Simulation summary

According to r2SCAN+rVV10, NbMo2O8 (P21/m) has a theoretical density of 4.79 g/cm³, an E_hull (compound itself excluded from the hull) of 24 meV atom⁻¹ and an E_coh of 6.13 eV atom⁻¹.
At the the study of a defect in HSE06 (with r2SCAN+rVV10's lattice and size correction) level, a H interstitial in tetragonal Cd3ZnTe4 (cadmium zinc telluride) (I-42m) shows a donor level below the CBM (HSE06) of 0.50 eV, a defect acceptor charge transition level (CTL) relative to EV from the HSE06 hybrid functional of 1.21 eV, a depth of the deepest CTL from the closest band edge (HSE06 hybrid functional) of 0.50 eV and a HSE06 ΔE_form(H_i, q = +1) at the top of the valence band with the chemical potential taken from H2 gas of 1.05 eV.
At the RPA, on RPBE's structures level, the (001) surface of ZnZr6N4 (Cmcm) shows a RPA adsorption energy of CO of -2.59 eV.
According to r²SCAN, hexagonal Tl3Zr6N4 (thallium zirconium nitride) (P-6m2) has an atomic volume of 16.6 Å³/atom.
According to r²SCAN, tetragonal SrPd2As2 (strontium palladium arsenide) (P4/mmm) has an E_f of -0.82 eV atom⁻¹.
At the r²SCAN level, orthorhombic ScNiC2 (scandium nickel carbide) (Amm2) shows an atomic volume of 10.6 Å³/atom.
At the r²SCAN level, tetragonal AgCu2TaTe4 (silver copper tantalum telluride) (P-42m) shows an atomic volume of 28.6 Å³/atom.
According to HSE, LiCuSi2B12 (Cc) has a calculated minimum vertical gap between the valence and conduction bands of 2.49 eV.